First-principles data

We ran r2SCAN on BaPt4Al6 [P-6m2] and found that its density of electronic states g(E) within roughly 0.4 eV on either side of the Fermi level is 0.339 states/eV per atom.
When rhombohedral BaScB2O6 [R-3, rhombohedral] is calculated with HSE06, the density of electronic states g(E) within roughly 0.4 eV on either side of the Fermi level is 0.332 states/eV per atom.
We ran HSE06 on V_Co⁰ in tetragonal NiCo2Te4 [I41/amd, tetragonal] (28-atom host supercell) and found that its density of electronic states g(E) within roughly 0.4 eV on either side of the Fermi level is 0.329 states/eV per atom.
When a neutral Al vacancy (next to 3 Al, 12 Co and 1 Nb) in TaNbCo8Al2 [P3m1] (36-atom cell) is calculated with r2SCAN, the density of electronic states g(E) within roughly 0.4 eV on either side of the Fermi level is 0.950 states/eV per atom, the spin polarization near the Fermi level is -36.06 %, the total magnetization of the cell is 38.01 Bohr magnetons and the largest atomic spin magnetic moment is 1.847 Bohr magnetons.
When Bi_i⁰ in rhombohedral PtPd3Bi8 [R-3, rhombohedral] (24-atom host supercell) is calculated with rev-vdW-DF2 (remark: doubtful: the cells may differ in a second way, such as a distortion that only some of them made, so their differences needn't come from the stated change), the density of electronic states g(E) within roughly 0.4 eV on either side of the Fermi level is 0.475 states/eV per atom.
When Zn_Bi⁰ (site 1 of 2) in tetragonal Sr8ZnBi5 [I-4, tetragonal] (28-atom host supercell) is calculated with HSE03, the density of electronic states g(E) within roughly 0.4 eV on either side of the Fermi level is 0.545 states/eV per atom.
When orthorhombic YSc5Ga2O2 [Amm2, orthorhombic] is calculated with r2SCAN, the density of electronic states g(E) within roughly 0.4 eV on either side of the Fermi level is 0.679 states/eV per atom, the G_VRH is 68.43 GPa, the E_VRH is 166.9 GPa, the formation energy referenced to the Cmcm phases of Y3GaO and Sc3GaO is 27.95 meV/atom, the Voigt-Reuss-Hill Poisson ratio ν_VRH is 0.220 and the v_L (polycrystal) is 6.411 km/s.
When Y_Sc in orthorhombic ScRhGe [Pnma, orthorhombic] (substituted fraction x = 1/8) is calculated with HSE06, the density of electronic states g(E) within roughly 0.4 eV on either side of the Fermi level is 0.260 states/eV per atom.
We ran SOGGA11 on V_Zr⁰ (next to 2 Ge and 2 Si) in monoclinic Zr3GeSi [C2/m, monoclinic] (30-atom host supercell) and found that its density of electronic states g(E) within roughly 0.4 eV on either side of the Fermi level is 0.694 states/eV per atom.
We ran AM05 on Au_Pt⁰ in monoclinic MgPtAu6 [C2/m, monoclinic] (32-atom host supercell) and found that its density of electronic states g(E) within roughly 0.4 eV on either side of the Fermi level is 0.318 states/eV per atom.
We ran HSE06 on La_Ti (site 2 of 2) in tetragonal TiAl3 [I4/mmm, tetragonal] (dopant: La, 25%) and found that its density of electronic states g(E) within roughly 0.4 eV on either side of the Fermi level is 0.327 states/eV per atom.
We ran AM05 on MgPd2Al2 [P-1] and found that its density of electronic states g(E) within roughly 0.4 eV on either side of the Fermi level is 0.361 states/eV per atom.